Calculated properties

Formula  Symmetry  System  Method  Remark  Result
amorphous indium gallium zinc oxide with an atomic ratio of In:Ga:Zn = 5:1:6  -  H atom (neighbours Zn at 1.67 Å (which has 3 O), In at 1.84 Å (5 O); nearest O at 2.46 and 2.65 Å) at an O vacancy with one H 2.7 Å away (charge -1; as H on metal; the missing O was bonded to 1 In and 3 Zn; the metals nearest to the vacant site are Zn at 1.6 Å, Zn at 1.8 Å, In at 2.0 Å, Zn at 2.2 Å and Zn at 3.1 Å)  HSE06 on r2SCAN geometries  such values missed their lab check, which had only other elements; a learned potential made the glass; it may ionize in a larger cell; metals trap two of the electrons, and in HSE06 such forms are almost never as stable as charge +1  quadrupole coupling C_Q of ²H 0.079 MHz; field-gradient asymmetry η 0.23
decomposition of surface-bound Al(C2H5)2F to surface-bound Al(C2H5)F and C2H5 on aluminum-terminated Ni2Al3(10-11)  -  -  r2SCAN+rVV10//rev-vdW-DF2  this method puts whole depositions too far uphill  reaction energy (each species adsorbed separately) -0.37 eV
Si(GeH3)2(OH)-GeH3 + HF2⁻ + NH4⁺ reaction (aqueous, Si-Ge cleavage, SiGe cluster model)  -  3 further explicit waters, etchant at 1 mol/L, its parts already together, associative path  PBE0-D3(BJ)/SMD//B3LYP-D4  this method missed its lab check  Gibbs energy of the reactant complex relative to the separated reactants (25 °C) 12.1 kJ/mol; Gibbs energy of the first transition state relative to the separated reactants (Si-F forms, 25 °C) 62.6 kJ/mol; Gibbs energy of the first intermediate relative to the separated reactants (adduct, 25 °C) 44.8 kJ/mol; Gibbs energy of the second intermediate relative to the separated reactants (with the bond broken and a new group on the center, 25 °C) 50.5 kJ/mol; Gibbs energy of the third transition state relative to the separated reactants (2 H transfers, 25 °C) 51.8 kJ/mol; Gibbs energy of the product complex relative to the separated reactants (25 °C) -51.5 kJ/mol
tetragonal (P42/nmc) HfO2 with Mg on 3.12% of the cation sites and Ta on 6.25% of the cation sites  -  stress-free, one quasi-random Hf29Ta2MgO64 cell  HSE06 on r2SCAN+rVV10 geometries  the same calculation in r2SCAN+rVV10 missed its lab check  energy relative to the polar Pca21 phase 64.4 meV per formula unit
Nb4N3  I4/mmm  V migration by the vacancy mechanism, on Nb's site, paired with a vacancy of Nb  PBEsol on r2SCAN geometries  -  magnetic moment of V (in the lowest state) 0 μB
wet-etch step in which HCl in water breaks the Sc-O bond of the Sc2O3 cluster model ScCl2(H2O)-OSc(OH)2(H2O)  -  3 further explicit waters, etchant at 1 mol/L, its parts already together, a path on which the metal first binds the new group  ωB97M-V/C-PCM//B3LYP-D4  this method missed its lab check; the change with temperature is unreliable; the metal has fewer neighbors than in many solids, so may react far more easily than its film; the metal may hold too few waters; ωB97M-V's barriers on metals are below measured ones; forms with a further bridge, which can be much lower, were left out  log10 of the Eyring rate per bond in s⁻¹ (80 °C, 1 mol/L of preassociated etchant) 2.3
beta-silicon nitride  P63/m, no. 176  C_Si-Ge_Si, net spin 1 μB at charge +1 and 0 μB at charge 0, in a metastable form at charge 0  DD-r2SCAN  one vibration describes it poorly; from an extrapolated curve; such barriers missed their lab check, and real ones can be far lower  classical capture barrier from the configuration-coordinate curves (hole capture at charge 0) 0.04 eV; Marcus capture barrier (hole capture at charge 0) 0.01 eV
α-cristobalite SiO2(101) with 2.4 OSiMe3 and 2.4 OH per nm²  -  etch step (*O)Si(CH3)3 + HF(g) + HF(g) → (*O)SiF(CH3)2 + CH4(g) + HF(g) (HF replacing CH3, with a second HF as the proton's relay), 1.63 nm² cell  ωB97M-V//r2SCAN+rVV10  not checked against measurements  co-adsorption energy of both molecules before reaction (negative if bound) -1.31 eV; reaction energy (from the separated reactants to the separated products) -1.70 eV; reaction energy (from the separated reactants to the separated products, at the best site found) -1.92 eV; reaction energy (from the separated reactants to the adsorbed products, before desorption) -2.17 eV
(001)-oriented silicon with a clean 2×1 surface  -  reaction GeH3SiH3(g) → GeH2SiH3* + H* (dissociative adsorption) at facing atoms of two dimer rows (bare Si and bare Si), 2.36 nm² cell  r2SCAN+rVV10  not checked against measurements; a state with two lone dangling bonds may have a lower, spin-polarized form  reaction energy (from the separated reactants to the product) -2.51 eV
the reaction NiCp(NO)(g) + 5/2 H2(g) → Ni(s) + 5/2 C2H4(g) + NO(g)  -  -  CCSD(T) with measured sublimation enthalpies  -  reaction enthalpy at 298 K 0.75 eV
Sr-Sn co-doped wurtzite GaN with 16.7% Sr and 16.7% Sn on the cation sites  -  stress-free, one quasi-random Ga32Sr8Sn8N48 cell, single domain  r2SCAN+rVV10  this method missed its lab check; the gap is narrow, which makes responses unsure; linear only in small strains  piezoelectric constant d31 -2.7 pm/V; piezoelectric constant d15 -5.8 pm/V
Ru(C6H6)(tmm) adsorbed on Ru(0001) precovered with 7.5 NH per nm²  -  1.59 nm² cell, tmm: trimethylenemethane  r2SCAN+rVV10//rev-vdW-DF2  the same calculation in rev-vdW-DF2 missed its lab check on clean surfaces; the layer has a lower arrangement that the search missed  adsorption energy (negative if bound) -1.32 eV; change in adsorption energy from the clean surface (positive if weaker) 0.77 eV